Calculated properties

Q: What does PET-OMat-S (machine-learned potential) give for the (11-20) facet of Hf2Zr2CN3 (R3m, no. 160) (slab thickness = 6.4 Å)?
A: The surface energy is 2.54 J/m².